Simulation summary

[LDA] trigonal TiSnS2Se2 (#164), neutral Se vacancy (VSe), 54-atom cell, from the pure elements: formation energy E_f = 0.8 eV
[HSE06] tetragonal Ba2Bi (#139), neutral Bi vacancy (VBi), 30-atom cell, Bi-rich (remark: doubtful: it includes the strain energy of another functional's geometry): formation energy E_f = 3.6 eV
[r²SCAN] L12 scandium trialuminide, neutral Sc on the Al site (ScAl), 32-atom cell, Sc-rich: formation energy E_f = 0.1 eV
[HSE06] cubic SrPd4Ag (#216), neutral Ag vacancy (VAg), 24-atom cell, from the pure elements (remark: doubtful: it includes the strain energy of another functional's geometry): formation energy E_f = 0.7 eV
[OFR2] monoclinic Ti3CuAl2 (#10), neutral Al on the Cu site (AlCu), 24-atom cell, from the pure elements (remark: doubtful: it includes the strain energy of another functional's geometry): formation energy E_f = -0.8 eV
[PBEsol] orthorhombic CaAg2TeSe4 (#74), neutral Ag vacancy (VAg) (site 2 of 2), 32-atom cell, from the pure elements: formation energy E_f = 0.3 eV
[SevenNet-0+D3(BJ) (machine-learned potential)] InGa4Al2P7 (R3m), neutral In-on-P antisite (site 3 of 7), 42-atom cell, from the pure elements: formation energy E_f = 2.6 eV
[PET-OMAD-S (machine-learned potential)] rhombohedral BaIr2PdGa4 (#166), neutral Ga vacancy (VGa) (10-fold site), 32-atom cell, from the pure elements: formation energy E_f = 1.3 eV
[PBEsol] orthorhombic TaIrSi (#62), neutral C in an interstitial position (C_{i}), 24-atom cell, from the pure elements: formation energy E_f = 1.9 eV
[OFR2] trigonal Ti3Ta2NbRu6 (#164), neutral Nb on the Ru site (NbRu) (next to 1 Nb, 3 Ta and 4 Ti), 36-atom cell, from the pure elements (remark: doubtful: it includes the strain energy of another functional's geometry): formation energy E_f = -0.1 eV
[r2SCAN+SOC] trigonal Zr8Ge2C3N3 (#164), neutral Zr vacancy (VZr) (next to 6 N), 48-atom cell, from the pure elements: formation energy E_f = 3.2 eV
[PET-OMAD-S (machine-learned potential)] MgTi2Rh3 (P4/mmm), neutral Ti vacancy, 24-atom cell, from the pure elements: formation energy E_f = 2.3 eV
[PBEsol] WMoS2Te2, neutral S on the Te site (STe) (next to 2 Mo and 1 W) in a sheet, 36-atom cell, from the pure elements: formation energy E_f = -1.4 eV
[HSE06] tetragonal Mg2YSnN (#123), neutral N vacancy (VN), 30-atom cell, from the pure elements (remark: doubtful: it includes the strain energy of another functional's geometry): formation energy E_f = 2.5 eV
[MACE-MPA-0 (machine-learned potential)] tetragonal NiAg2Al4 (#107), neutral Al vacancy (VAl) (next to 4 Ni), 35-atom cell, from the pure elements: formation energy E_f = 1.2 eV
[r²SCAN] cubic AlB3N4 (#215), neutral N vacancy (VN), 64-atom cell, from the pure elements: formation energy E_f = 5.0 eV
[r2SCAN+rVV10] orthorhombic HgZn4S3Se2 (#44), neutral Se on the S site (SeS) (site 3 of 3), 30-atom cell, from the pure elements: formation energy E_f = 0.3 eV
[PBEsol] ScGeNbO6 (P42nm), neutral O vacancy (site 3 of 3), 36-atom cell, from the pure elements: formation energy E_f = 4.5 eV
[HSE06] tetragonal ZrTa2Al4 (#139), neutral Ta vacancy (VTa), 28-atom cell, from the pure elements (remark: doubtful: it includes the strain energy of another functional's geometry): formation energy E_f = 2.8 eV
[PBEsol] GaAl3P2As2 (R3m), neutral Cu interstitial, 32-atom cell, from the pure elements: formation energy E_f = 1.7 eV
[HSE06] CdHg3Zn3Te7 (R3m), neutral Te vacancy (site 2 of 7), 42-atom cell, from the pure elements (remark: doubtful: it includes the strain energy of another functional's geometry): formation energy E_f = 2.1 eV
[SevenNet-l3i5 (machine-learned potential)] trigonal RbNaHgF6 (#149), neutral Rb interstitial (Rb_{i}), 27-atom cell, from the pure elements: formation energy E_f = -5.2 eV
[r2SCAN+SOC] monoclinic Pb7STe6 (#12), neutral Pb vacancy (VPb) (site 3 of 4), 42-atom cell, from the pure elements (remark: doubtful: it includes the strain energy of another functional's geometry): formation energy E_f = 1.8 eV
[PBEsol] tetragonal In10Sn4Bi (#87), neutral Bi interstitial (Bi_{i}), 30-atom cell, from the pure elements (remark: doubtful: the cell, or its vacuum, may be too small for this result): formation energy E_f = -0.5 eV